Computed values

* Sc7Hg4B12 (P-6m2, no. 187): r2SCAN V/N 13.0 Å3/atom
* NiPd4InAs (P4/mmm, no. 123): r2SCAN modulus of rigidity (G) 57 GPa, Young's modulus 153 GPa
* Na3Dy4CuPd24O32 (Imm2, no. 44): r2SCAN (remark: 4f moments left out) net spin moment 0.00 μB per atom
* CdZnAlAsSe2 (P2, no. 3): r2SCAN bulk elastic modulus 61 GPa
* Mn3GaB (Pm-3m, no. 221): r2SCAN D_calc 6.17 g cm⁻³, cohesive energy of the solid 3.88 eV per atom, D(EF) 0.392 per eV per atom
* cubic BaSnO3: r2SCAN heat of formation -2.46 eV per atom
* CoIrZnAl (F-43m, no. 216): r2SCAN largest atomic magnetic moment 1.25 μ_B, net magnetization 0.00 T, Fermi-level spin polarization magnitude 0.00 %, E(lowest non-FM order) − E(FM) -133 meV per magnetic atom
* NdOsSi3 (I4mm, no. 107): r2SCAN (remark: 4f moments left out) net spin moment 0.00 μB per atom
* Ti3Si2N6 (R-3m), no spin: r2SCAN theoretical band gap 0.00 eV
* Mn(AsF6)2 (R-3, no. 148): r2SCAN+U+rVV10 largest atomic magnetic moment 4.28 μ_B, net magnetization 0.00 T, E(lowest non-FM order) − E(FM) -1 meV per magnetic atom
* TaNb2Au (P4/nmm, no. 129): PBEsol bulk elastic modulus 199 GPa
* Mg7HfSn7GeF48 (R3, no. 146): HSE06 theoretical Eg (with SOC) 4.79 eV
* Nb38WO40 (P4): r2SCAN net spin moment 0.00 μB per atom
* WPt3 (Cm, no. 8): r2SCAN modulus of rigidity (G) 127 GPa, Young's modulus 334 GPa
* Hf10Ga3Pb2C6 (P-6m2): r2SCAN heat of formation -0.82 eV per atom
* SmFe2Si2 (I4/mmm, no. 139): r2SCAN heat of formation -0.56 eV per atom
* KYHfS4 (Cmcm, no. 63): r2SCAN theoretical direct gap Eg^dir 1.58 eV
* Lu2YScC3 (P2221): r2SCAN+rVV10 D_calc 7.92 g cm⁻³, signed distance to the hull of all other phases (positive above) 29 meV per atom, cohesive energy of the solid 6.36 eV per atom
* Ag12Ti5SnS18 (P21, no. 4): r2SCAN+rVV10 heat of formation -0.72 eV per atom
* Ba3Sr2(O2)4F2 (C2/m, no. 12): r2SCAN D_calc 5.22 g cm⁻³, signed distance to the hull of all other phases (positive above) 18 meV per atom, cohesive energy of the solid 4.78 eV per atom
* LaAcP2 (R-3m, no. 166): HSE06 theoretical direct gap Eg^dir 0.63 eV, theoretical Eg (with SOC) 0.29 eV
* NaTaN2 (R-3m): r2SCAN+rVV10 bulk elastic modulus 151 GPa
* LiGdHg16Be2Se20 (P1): r2SCAN+rVV10 (remark: the magnetic order is undecided) largest atomic magnetic moment 7.00 μ_B, net magnetization 0.07 T, E(lowest non-FM order) − E(FM) -3 meV per magnetic atom
* thortveitite-type Y2Si2O7: HSE06 heat of formation -3.38 eV per atom